First-principles data

[DFT-r2SCAN] strontium hafnium tantalum oxide Sr₂HfTaO₆ (Fm-3m): unscreened Drude plasma frequency ħω_p = 3.70 eV, energy of the lowest-lying plasmon = 1.67 eV, width Δ(ħω) of the transparency band above the plasmon = 0.10 eV, opaque-surface solar absorptance α_sol = 57 %, luminous transmittance T_lum for a 10 nm thin film = 95 %, average interband ε₂ between 800 and 2500 nm = 0.05
[DFT-r2SCAN] intermetallic Pd₈InGa₂ (C2/m): volume per atom = 15 A^3/atom